First-principles data

## SiO2/Si(111) stack, Si atom (bonded to 3 Si at 2.37 to 2.38 Å; 0.0 Å from the defect's centre; 0.3 Å into the Si from the interface) at a Si dangling bond (backed by three Si, a centre of the Pb family) (charge -1; 0.3 Å into the Si from the interface) in a stack
HSE06 ΔSCF results
remark: atoms' shifts narrowly missed their lab check; one small model of the interface; the frozen core made Si's shifts 12% too large in test molecules
ΔBE (Si 2p, same atom, with defect minus without): -1.53 eV

## ZnO, pair made of a gallium dopant on a zinc site and a zinc-site vacancy, charge -1, atom: O with 1 Ga at 1.81 Å and 2 Zn at 1.92 to 1.93 Å, 1.8 Å from the defect
r²SCAN ΔSCF results
remark: such values missed their lab check
O 1s core-level binding energy shift from the defect-free crystal: -0.58 eV
O 1s BE shift due to initial-state effects, relative to the perfect lattice: -0.80 eV
final-state term of the O 1s CLS (referenced to the defect-free bulk): 0.22 eV

## P substituting for Si at the Σ11 (113)[1-10] symmetric tilt grain boundary in fluorite CoSi2, one solute atom per 0.94 nm²
r²SCAN results
remark: not checked against measurements; the host has moments that may be an artifact; the fracture surfaces are metastable
Rice-Wang change in work of separation per solute atom, solute at its most stable site on either fracture surface (negative if embrittling): -0.66 eV
work of separation with solute minus that without, per area (solute at the most stable site of either fracture surface): -0.11 J m⁻²
solute segregation energy to the free surface of CoSi2, substitutional bulk reference, most favourable site on either fracture surface (negative favours segregation): -0.91 eV

## bare Mo(110) slab, bis(tert-butylimido)bis(dimethylamido)molybdenum adsorbed on a full inhibitor layer of (dimethylamino)trimethylsilane (bound by SiMe3(NMe2) → SiC5H14N* + ½ H2; 2.0 per nm²), at a gas pressure of 10 Pa, in a 1.54 nm² simulation cell
transition-state theory on optB88-vdW//r²SCAN+rVV10 results
remark: not checked against measurements; the inhibitors move aside, over an unknown barrier; with estimated vibrations
log₁₀ of the equilibrium fractional surface coverage of the undissociated molecule at 250 °C, reactions excluded: -4.8

## cubic Ir [Fm-3m, #225], Ir-site Ag at the (111) ISF
r²SCAN results
remark: this method missed its lab check
change in fault energy per 1% of sites, estimated for a dilute random solid solution: -13.7 mJ/m²

## electron-impact cracking of RhF(NH2) gas to Rh(NH2)⁺ + F + 2e⁻
CCSD(T)//ωB97X-D3(BJ) results
remark: not checked against measurements; a ground state's spin is unsure
Eth (thermochemical, 0 K): 11.79 eV

## NiSi [Pnma], (011) surface, outer planes as cut: Si2/Si2/Ni2/Ni2 at depths of 0.0/1.0/1.7/2.1 Å, axes: 5.2 × 3.4 × 5.6 Å
RPBE//rev-vdW-DF2 results
remark: not checked against measurements; the surface reconstructs far from this termination
E_surf (at mid-range chemical potentials): 1.50 J m⁻²

## Ru(0001) with its terrace covered by 4.0 Cl per nm², etch step *RuOCl2 + *Cl → RuOCl3(g) (the Ru is an adatom, and takes Cl from the terrace), surface area of 1.01 nm² per cell
r²SCAN+rVV10 results
remark: the open-shell product is less sure
ΔZPE of reaction with the products at infinite separation: -0.04 eV

## hydroxylated monoclinic ZrO2(-111), with 4.5 bridging OH per nm², bis(ethylcyclopentadienyl)ruthenium adsorbed, 1.33 nm² cell, gas at 10 Pa
transition-state theory on ωB97M-V//r²SCAN+rVV10 results
remark: not checked against measurements
log₁₀ of the equilibrium fractional surface coverage of the undissociated molecule at 250 °C, reactions excluded: -3.3

## bare TiN(100), C atom (bonded to H, O and 2 C) of intact adsorbed iPrOH, coverage 0.86 per nm²
PBEsol ΔSCF on r²SCAN+rVV10 geometries results
remark: not checked against measurements; the hole is probably overscreened in this small cell
core-level C 1s binding-energy shift (relative to C bonded to H, O and 2 C in gaseous iPrOH, after adding the adsorbate-free surface's work function): -1.52 eV

## a-Ga-Zn-O (Ga:Zn = 1:2) containing an H_i defect, site-averaged
DD-PBE0 results
remark: a learned potential made the glass; not checked against measurements; some of its traps are shallow in r2SCAN, and may ionise in a larger cell
E_rel of OH next to two trapped electrons (charge -1, hydride taken as zero): -0.05 eV

## SiHF(ads) → SiH(ads) + F(ads) on Si-terminated PtSi(011) (axes b < a < c)
r²SCAN+rVV10//rev-vdW-DF2 results
remark: the same calculation in rev-vdW-DF2 missed its lab check
activation energy from the adsorbed reactant: 0.60 eV